Calculated properties

compound, space group, theory, remark, result
Ca1 Ga2 Mg4, "P4_2/mnm, No. 136", DFT (r2SCAN), -, ρ 2.92 g/cm³; ΔE vs. competing phases 16 meV/atom; cohesive energy of the solid 2.33 eV per atom; D(EF) 0.44 per eV per atom
Ga1 O6 Sm3(110), "Cmc2_1, No. 36", DFT (r2SCAN), 4f levels left out, valence band maximum below the vacuum level 5.32 eV